Compound & Symmetry & Theory & Formation energy from the elements [eV per atom] & measured \\
\hline
Cr3SnP & P-421m & MACE-MPA-0 (machine-learned potential) & 0.16 & - \\
B2 ZnAu & Pm$\bar{3}$m & DFT (PBE) & -0.21 & formation enthalpy = -46.1 kJ/mol, or -0.239 eV/atom (298 K) \\